clean Si(100) (p(2×2), buckled dimers), one impact of a neutral 35 eV Ar atom, projectile launched perpendicular to the surface, aimed to miss top-layer silicon by 1.79 Å and silicon 1.4 Å deep by 0.84 Å, 0 K substrate, depths taken from the highest host atom, negative above it by r2SCAN molecular dynamics (remark: one trajectory, not a mean) -> depth of the projectile (at 31.9 fs) 0.41 Å, depth of the projectile (at 33.2 fs) 0.52 Å, depth of the projectile (at 81.6 fs) 1.59 Å, depth of the projectile (at 210.7 fs) 1.18 Å, depth of the projectile (at 303.7 fs) -0.55 Å, depth of the projectile (at 387.7 fs) -2.50 Å
clean (100) surface of tungsten, one impact of a neutral 15 eV He atom, projectile launched perpendicular to the surface, aimed to miss top-layer tungsten by 1.36 Å and tungsten 1.5 Å deep by 1.23 Å, 0 K substrate, depths taken from the highest host atom, negative above it by r2SCAN molecular dynamics (remark: one trajectory, not a mean) -> depth of the projectile (at 0.5 fs) -3.22 Å, depth of the projectile (at 2.9 fs) -2.57 Å, depth of the projectile (at 5.3 fs) -1.92 Å, depth of the projectile (at 7.8 fs) -1.27 Å, depth of the projectile (at 10.4 fs) -0.63 Å, depth of the projectile (at 13.3 fs) 0.00 Å